Simulation summary

crystal & system & theory & remark & result \\
\hline
Si(110) covered with hydrogen except at the reacting site & band of the Si-H stretch of SiH3 bonded to Si (3 modes per cell) at the reacting site after the step SiH4(g) → SiH3* + H* (at two bonded surface atoms (bare Si and bare Si)), simulation cell of 1.3 nm² & DFT-PBEsol & not checked against measurements; the product may have lower forms; rough, from few k-points & IR intensity per cell summed over both in-plane directions 290 km/mol \\
α-cristobalite SiO$_2$(101) surface with 4.9 single silanol groups per nm² & band of the antisymmetric C-H stretch of CH3 bonded to Si (2 modes per cell) at the reacting site after the step O-H* + SiMe2(NMe2)2 → O-SiMe(NMe2)2* + CH4, simulation cell of 1.6 nm² & DFT-PBEsol & not checked against measurements; the product may have lower forms; rough, from few k-points & IR intensity per cell summed over both in-plane directions 2.8 km/mol \\
β-Si$_3$N$_4$(0001) with 6.0 NH$_2$/nm² and 6.0 NH/nm² & band of the scissor of NH2 bonded to Si (3 modes per cell) at the reacting site after the step N-H* + SiMe3(NMe2) → N-SiMe2(NMe2)* + CH4, simulation cell of 1.5 nm² & DFT-PBEsol & not checked against measurements; the product may have lower forms & infrared band strength per cell for out-of-plane polarisation 62 km/mol \\
Ge(110) covered with hydrogen except at the reacting site & band of the Ge-H stretch of GeH bonded to three Ge (2 modes per cell) at the reacting site before the step SiH3* → SiH* + H2(g) (at two bonded surface atoms (Ge-SiH3 and Ge-H)), simulation cell of 1.4 nm² & rev-vdW-DF2 & not checked against measurements & infrared band strength per cell for out-of-plane polarisation 26 km/mol \\
hydroxylated monoclinic HfO2(-111), with 2.3 terminal OH and 2.3 bridging OH per nm² & band of the bend of OH bonded to two Hf (the 4th highest in wavenumber of 4 such; one mode per cell) at the reacting site after the step O-H* + Hf(OMe)4 → O-Hf(OMe)3* + MeOH, 1.3 nm² cell & r2SCAN+rVV10 & not checked against measurements; the product may have lower forms & infrared band strength per cell for out-of-plane polarisation 66 km/mol \\
(11$\bar{2}$0)-oriented 4H-SiC with hydrogen surface termination outside the reaction site & band of the antisymmetric deformation of SiH3 bonded to C (the higher in wavenumber of 2 such; one mode per cell) at the reacting site after the step SiH4(g) → SiH3* + H* (at two bonded surface atoms (bare Si and bare C)), simulation cell of 1.1 nm² & DFT-PBEsol & not checked against measurements; the product may have lower forms & infrared band strength per cell for out-of-plane polarisation 0.5 km/mol \\
zinc-blende ZnS(110) slab bearing two intact H$_2$S, one SH and one H for every three surface Zn atoms & band of the S-H stretch of SH2 bonded to Zn (the 3rd highest in wavenumber of 6 such; one mode per cell), simulation cell of 1.2 nm² & rev-vdW-DF2 & not checked against measurements & infrared band strength per cell for out-of-plane polarisation 16 km/mol \\
bare AlN(10-10) & band of the C-H stretch of CH3 bonded to Al and Si (one mode per cell) at the reacting site after the step SiMe3(NMe2) → SiMe3* + NMe2*, simulation cell of 0.9 nm² & rev-vdW-DF2 & not checked against measurements; the product may have lower forms & infrared band strength per cell for out-of-plane polarisation 0.6 km/mol \\
hydroxylated α-Al2O3(0001), with 15.3 bridging OH per nm² & band of the O-H stretch of hydrogen-bonded OH bonded to two Al and Hf (2 modes per cell) at the reacting site after the step O-H* + HfCl4 → O-HfCl3* + HCl, 1.4 nm² cell & rev-vdW-DF2 & not checked against measurements; the product may have lower forms & infrared band strength per cell for out-of-plane polarisation 11 km/mol \\
amorphous Ta2O5 with 4.7 OH per nm² & band of the Ta-O stretch of OH bonded to Ta (the higher in wavenumber of 2 such; 3 modes per cell), 1.3 nm² cell & DFT-PBEsol & not checked against measurements; one small patch, and a learned potential made the glass & infrared band strength per cell for out-of-plane polarisation 150 km/mol \\
bare Mo(110) surface & band of the up-and-down vibration of H bonded to three Mo (mixed with the in-plane vibration of H bonded to three Mo; one mode per cell) at the reacting site before the step Br* + H* → HBr (earlier: HBr dissociates at a bond to H), simulation cell of 1.1 nm² & rev-vdW-DF2 & not checked against measurements & infrared band strength per cell for out-of-plane polarisation 0.3 km/mol \\
clean Si0.75Ge0.25(001)-2×1 & band of the rock of SiH2 bonded to Si (mixed with the wag of SiH2 bonded to Si; one mode per cell) at the reacting site after the step Si2H6(g) → Si2H5* + H* (at the two atoms of one dimer (bare Si and bare Si)), simulation cell of 2.4 nm² & DFT-PBEsol & not checked against measurements; the product may have lower forms; rough, from few k-points & IR intensity per cell summed over both in-plane directions 60 km/mol \\